PET-MAD-S 1.6 (machine-learned potential) run on BaAgCl6 [R-3m] finished: elastic tensor component C44 = 20.91 GPa, Poisson's ratio (Voigt–Reuss–Hill average) = 0.306, longitudinal wave speed c_L in a polycrystal = 3.566 km s⁻¹, S-wave velocity of the polycrystalline material = 1.887 km s⁻¹, Θ_D (elastic) = 211.2 K